Calculated properties

PBEsol+U+SOC predicts that cubic H6NaRuSc [F-43m] (same cell size and shape as NaLaRuH6) has a calculated bandgap of 2.00 eV.
HSE12s predicts that tetragonal Al2FePd [P4/mmm] has an elastic modulus C13 of 106.2 GPa, an elastic modulus C33 of 332.9 GPa, an elastic modulus C44 of 112.7 GPa, a Poisson's ratio (Hill) of 0.253, a polycrystalline longitudinal elastic wave velocity vl of 6.745 km/s and a transverse acoustic velocity vT in polycrystalline form of 3.880 km/s.
r2SCAN gives tetragonal KLaO6Sn2 [I-42m] an E_f of -2.38 eV atom⁻¹.
optB88-vdW predicts that tetragonal Al4BSb5 [I-4m2] has a calculated bandgap of 0.36 eV.